Computed values

According to transition-state theory on r2SCAN+rVV10, the reaction RuO4 → RuO3* + O* at a full inhibitor layer of benzenethiol (bound by PhSH → C6H5* + S* + ½ H2; 1.9 per nm²), less one molecule per cell, on bare Ru(0001) (1.57 nm² cell, gas at 10 Pa) (remark: not checked against measurements; a higher saddle may lie on the way; a structure isn't fully relaxed; from a constrained structure, not a true saddle; with estimated vibrations) has a log10 of the net rate per site in s⁻¹ at 150 °C, ignoring competing reactions of 4.3, a log10 of the net rate per site in s⁻¹ at 250 °C, ignoring competing reactions of 4.3 and a log10 of the net rate per site in s⁻¹ at 350 °C, ignoring competing reactions of 4.2.